trigonal Zr<sub>3</sub>VBeB<sub>7</sub> (space group No. 156) by r2SCAN -> room-temperature resistivity 10.1 μΩ·cm
cubic Nb<sub>6</sub>GaGe (space group No. 200) by anisotropic Eliashberg theory in r²SCAN -> anisotropic Eliashberg T<sub>c</sub> (r2SCAN) 29.6 K
Pb3MgS4 (space group I-43m) by r2SCAN -> static k value 87.7
orthorhombic YB (space group No. 63) by r²SCAN+rVV10 -> K<sub>0</sub> 72 GPa